Simulation summary

When Mo3Ta5 in C2/m, #12 is calculated with PBEsol, the DOS within ~0.4 eV of EF is 0.791 states/eV per atom.

When Ru2CoNi3 in P3m1 is calculated with PBEsol, the bulk modulus is 253 GPa.

We ran PBEsol+DMFT on TiIr2RhAl4 in R-3m (remark: not the ground state) and found that its largest long-lived d-shell local moment in the paramagnetic state is 0.829 μ_B and its largest equal-time local magnetic moment of any d shell is 1.803 μ_B.

When AgYCaSrSe4 in P2/m, #10 is calculated with MS-PBEl, the atomic volume is 27.0 Å³ per atom.

We ran PBEsol on the neutral F vacancy in CuBa2O2F2 in I4/mmm, #139 (35-atom supercell, referenced to the pure elements) and found that its energy of formation is 4.88 eV.

We ran HSE06+D3 on a sheet of Hf3TiS4Se4 in Pm (1 layer) and found that its calculated E_gap is 1.08 eV.

We ran HSE06 on InAl3Fe6Si6 in P1, #1 and found that its E_form is 0.03 eV/atom.

When an atomically thin sheet of Ga5InSe2S4 in Cm, #8 (1-layer slab) is calculated with HSE12 (remark: doubtful), the electron affinity (EA) is 3.57 eV.

When the (110) surface of In4Eu in C2/m, #12 (film thickness 8.8 Å) is calculated with PBEsol, the surface energy per unit area is 0.68 J/m2.

We ran PBEsol on a Zn-for-Cd substitution in CdMgGe2P4 in I-4, #82 (on 1 of 5 sublattice sites) and found that its substitution energy is -0.28 eV.

We ran HSE06 on PtPd5 in P-6m2 and found that its calculated E_gap is 0.00 eV.

When the (100) surface of BaPd2Ag4 in I4/mmm (10.5 Å film) is calculated with HSE06 (remark: doubtful), the E_vac − EF is 3.40 eV.